DFT results

We ran harmonic transition-state theory on r2SCAN+rVV10//rev-vdW-DF2 on the dissociation of adsorbed N₂H₄ into adsorbed NH₂NH and H on F-precovered Ru(0001) (11.8 F atoms per nm²) (surface cell area 1.02 nm²) (remark: the same calculation in rev-vdW-DF2 missed its lab check on clean surfaces' barriers; the barrier may be too high, as the path starts above the reactants' lowest state) and found that its log10 of the rate constant of the forward reaction in s⁻¹ at 200 °C is -11.3, its log10 of the rate constant of the forward reaction in s⁻¹ at 300 °C is -7.0, its log10 of the rate constant of the forward reaction in s⁻¹ at 400 °C is -3.9 and its log10 of the site-normalized backward rate constant in s⁻¹ at unit coverages, 300 °C is 1.0.

We ran harmonic transition-state theory on rev-vdW-DF2 on the reaction (Cp)* → cyclo[CCHCHCHCH]* + H* on Si-terminated NiSi2(111) precovered with 7.8 O per nm² (surface cell area 1.15 nm²) (remark: this method missed its lab check on clean surfaces' barriers; the surface itself rearranges; the layer rearranges into a lower form than its reference; the layer has a lower arrangement that the search missed; counts from the reactant's rearranged layer; the search may have missed a lower arrangement of the layer; may include a further rebuilding of the surface; may be too fast, as any rise to the separated fragments isn't counted) and found that its log10 of the rate constant of the forward reaction in s⁻¹ at 200 °C is -1.8, its log10 of the rate constant of the forward reaction in s⁻¹ at 300 °C is 0.9 and its log10 of the rate constant of the forward reaction in s⁻¹ at 400 °C is 2.8.

We ran harmonic transition-state theory on RPBE//rev-vdW-DF2 on the reaction AlH2Cl* → AlHCl* + H* on Al/Ru-terminated RuAl(110) and found that its log10 of the rate constant of the forward reaction in s⁻¹ at 200 °C is 12.3, its log10 of the rate constant of the forward reaction in s⁻¹ at 300 °C is 12.4, its log10 of the rate constant of the forward reaction in s⁻¹ at 400 °C is 12.5 and its log10 of the reaction probability per incident gas molecule at 300 °C is 0.0.

We ran harmonic transition-state theory on RPBE//rev-vdW-DF2 on the dissociation of adsorbed N₂H₄ into adsorbed NH₂NH and H on F-precovered Mo(321) (10.8 F atoms per nm²) (surface cell area 1.11 nm²) (remark: the layer rearranges into a higher form than its reference, and a lower one may exist) and found that its log10 of the rate constant of the forward reaction in s⁻¹ at 200 °C is 3.8, its log10 of the rate constant of the forward reaction in s⁻¹ at 300 °C is 5.3 and its log10 of the rate constant of the forward reaction in s⁻¹ at 400 °C is 6.3.

We ran harmonic transition-state theory on RPBE//rev-vdW-DF2 on the reaction HCl* → Cl* + H* on Ir(111) precovered with 7.8 Cl per nm² (1.03 nm² cell) (remark: the search may have missed a lower arrangement of the layer) and found that its log10 of the rate constant of the forward reaction in s⁻¹ at 200 °C is -0.1, its log10 of the rate constant of the forward reaction in s⁻¹ at 300 °C is 2.0, its log10 of the rate constant of the forward reaction in s⁻¹ at 400 °C is 3.4, its log10 of the site-normalized backward rate constant in s⁻¹ at unit coverages, 300 °C is 8.6 and its base-10 logarithm of the reaction probability per incident gas molecule at 300 °C, if not blocked by the layer is -13.1.

When cyclo[CCH₂CH₂CHCHCH₂CHCH]* + * → cyclo[CCH₂CH₂CHCCH₂CHCH]* + H* over Rh(100) is calculated with harmonic transition-state theory on RPBE//rev-vdW-DF2, the log10 of the rate constant of the forward reaction in s⁻¹ at 200 °C is 10.3, the log10 of the rate constant of the forward reaction in s⁻¹ at 300 °C is 10.8, the log10 of the rate constant of the forward reaction in s⁻¹ at 400 °C is 11.2 and the log10 of the site-normalized backward rate constant in s⁻¹ at unit coverages, 300 °C is 8.3.

When W(cyclo-CCHCHCHCH)* → W* + cyclo-CCHCHCHCH* on W(110) is calculated with harmonic transition-state theory on RPBE//rev-vdW-DF2 (remark: an adsorbate's ring lies on the surface, and has nearly left its metal; no saddle, and the path may rise further), the log10 of the rate constant of the forward reaction in s⁻¹ at 200 °C is 7.5, the log10 of the rate constant of the forward reaction in s⁻¹ at 300 °C is 8.3 and the log10 of the rate constant of the forward reaction in s⁻¹ at 400 °C is 8.9.

We ran harmonic transition-state theory on rev-vdW-DF2 on the reaction AlH2(Cp)* → AlH(Cp)* + H* on Al-terminated Ni2Al3(10-11) (remark: this method missed its lab check on barriers; an adsorbate's ring lies on the surface, and has nearly left its metal) and found that its log10 of the rate constant of the forward reaction in s⁻¹ at 200 °C is 8.9, its log10 of the rate constant of the forward reaction in s⁻¹ at 300 °C is 10.1 and its log10 of the rate constant of the forward reaction in s⁻¹ at 400 °C is 11.0.